Calculated properties

formula & symmetry & case & theory & remark & result \\
\hline
Pd5 Ti3 & #123 & - & DFT-LDA & - & density of states within about 0.4 eV of the Fermi level 0.818 states/eV per atom \\
Al1 Ga2 Ir3 & #123 & - & r2SCAN meta-GGA & - & volume 13.7 Å³/atom \\
Np4SO3 & Pm-3m & - & DFT (PBEsol) & - & net moment 1.67 μB/atom \\
D022 niobium trialuminide & - & Be_Al center (site 2 of 2), 1 in 27 & r2SCAN meta-GGA & - & substitution energy 0.86 eV \\
Ba1 Mn1 Ni1 P2 & #119 & Cd_Mn center, 1 in 5 & HSE06 hybrid DFT & - & substitution energy 0.20 eV \\
(100)-oriented Al4 Ge2 La2 Rh1 surface & #139 & 8.5 Å film & DFT (PBEsol) & - & calculated band gap 0.00 eV \\
Ca3 Mg3 Ni4 O12 & #65 & - & r2SCAN meta-GGA & doubtful: the cell and its end members may not have kept one structure & energy of mixing from Ca3Ni2O6 and Mg3Ni2O6 in the I4/mmm structure 21.17 meV/atom \\
Y5Ga3 & C2/m & neutral Y vacancy (site 3 of 4), 32-atom cell & DFT-LDA & - & density of states within about 0.4 eV of the Fermi level 1.049 states/eV per atom \\
La3NTe3 & C2/m & P substituting for Te (next to 5 La and 1 Te), 16.7% P & HSE06 hybrid DFT & - & lattice constant a 8.476 Å; lattice constant b 13.10 Å; lattice constant c 7.862 Å; mean distance from the doped site to its 6 nearest neighbours 3.077 Å; change in volume per atom -3.813 % \\
(110)-oriented Co3 Fe1 Ni2 surface & #12 & 9.6 Å film & DFT (PBEsol) & - & calculated band gap 0.00 eV \\
Ca1 In1 N1 & #129 & - & r²SCAN+D3(BJ) & - & energy of formation -0.75 eV/atom \\
WRu2 & I41/amd & (001) surface, 5.9 Å film & r2SCAN meta-GGA & - & surface energy 3.55 J/m2 \\
N4 Ta2 Ti1 Zr1 & #25 & V_N^0 center (next to 3 Ta, 1 Ti and 2 Zr), 32-atom cell & MS-PBEl & - & density of states within about 0.4 eV of the Fermi level 0.364 states/eV per atom \\
La5Bi4Sb & Immm & - & SCAN & doubtful: it includes the strain energy of another functional's geometry & energy of formation -1.28 eV/atom \\
(110)-oriented Ir1 Pt1 W2 surface & #123 & 3.9 Å film & HSE06 hybrid DFT & doubtful: it includes the strain energy of another functional's geometry & surface energy 3.09 J/m2 \\
rock-salt YS & Fm-3m & (001) surface, 13.6 Å film & r²SCAN+SOC & - & density of states within about 0.2 eV of the Fermi level 0.385 states/eV per atom \\
Mn1 Nb6 Rh1 & #200 & Rh_Nb^0 center, 32-atom cell & OFR2 & doubtful: the cells may be in different spin or electronic states, so their differences needn't come from the stated change & density of states within about 0.4 eV of the Fermi level 0.992 states/eV per atom; spin polarisation near the Fermi level -13.08 %; net spin moment of the cell 5.623 μB; largest spin moment on one atom 2.563 μB \\
NbRh & Pmma & (100) surface, 13.6 Å film & DFT-LDA & doubtful: it includes the strain energy of another functional's geometry & surface energy 2.61 J/m2 \\
(10-10)-oriented As2 La1 Li3 surface & #164 & 7.5 Å film & r2SCAN meta-GGA & - & electron affinity 2.99 eV \\
Ag1 Cu1 Pd3 Sb1 & #6 & - & r2SCAN meta-GGA & - & density of states within about 0.4 eV of the Fermi level 0.349 states/eV per atom \\
(010)-oriented Ag3 Pt1 surface & #12 & 7.1 Å film & DFT (PBEsol) & - & surface energy 1.40 J/m2 \\
As3 Ba2 Bi1 Pd4 & #21 & Cu_Pd center (site 2 of 3), 1 in 12 & HSE06 hybrid DFT & - & substitution energy 0.62 eV \\
TaVCrC2 & R3m & N substituting for C (next to 3 Ta and 3 V), 1 in 14 & MACE-MPA-0 (machine-learned potential) & - & substitution energy -0.94 eV \\
Pt1 Se2 Ta1 Te2 & #6 & 2D slab, 2 layers & rev-vdW-DF2 & doubtful: the average over energy may be far from the value at the Fermi level itself, and can even change the other way & density of states within about 0.2 eV of the Fermi level 0.566 states/eV per atom \\